rhombohedral Ir3Te6S2 in R-3 was studied in r2SCAN meta-GGA, where its calculated band gap equals 0.0 eV.

triclinic Mo4TiHf12Sc7N24 in P1 was studied in r2SCAN meta-GGA, where its calculated band gap equals 0.0 eV.

Within HSE06 hybrid DFT, monoclinic Ge12O3N14 in Cm is found to have a calculated band gap of 3.7 eV.

trigonal Nb3Hg2TlO10 in P3m1 was studied in r2SCAN meta-GGA, where its calculated band gap equals 0.2 eV.

Within HSE06 hybrid DFT, cubic SnNiTh in F-43m is found to have a calculated band gap of 0.6 eV.

tetragonal SnCaSe2 in I41/amd (start: HSE06) was studied in GW (G0W0 from HSE06), where its calculated band gap equals 1.2 eV.

Within HSE06 hybrid DFT, triclinic Ga2RuSb6 in P-1 is found to have a calculated band gap of 0.6 eV.

Within r2SCANh, orthorhombic TaTi2ScZn2O10 in Pbcm is found to have a calculated band gap of 3.9 eV.